HSE06 gives Cu<sub>2</sub>AlBS<sub>4</sub> (space group #82) a high-frequency dielectric constant ε<sub>∞</sub> of 6.10, an index of refraction (n) of 2.47, an optical anisotropy Δn of 0.023, a reflectance R (hν < E<sub>g</sub>) of 0.179 and an electronic contribution to the polarizability of 19.4 Å³ per formula unit.